DFT results

Calculations on a C atom (in CH3Al; bonded to 3 H and Al) of reacted AlMe2Cl (split into CH3Al (on Ru), CH3 (on Ru) and Cl (on Ru)) on pristine Ru(0001) (coverage 0.99 per nm²) with PBEsol ΔSCF on r2SCAN+rVV10 geometries (remark: its lab check passed, but had no case like this; other products may be lower) yield a C 1s core-level binding energy relative to EF (calibrated against one experimental peak) of 283.51 eV. Calculations on a C atom (in a molecule with no bond to the surface; bonded to 3 H and Hf) of intact adsorbed Hf(MeCp)2Me(OMe) on a-SiO2 (4.1 Si-CH3/nm²) (coverage 0.69 per nm²) with HSE06 ΔSCF on r2SCAN+rVV10 geometries (remark: its lab check passed, but had no case like this; one small patch, and a learned potential made the glass) yield a C 1s BE (vs. E_vac of the adsorbate-free surface, one-point calibration to experiment) of 287.51 eV.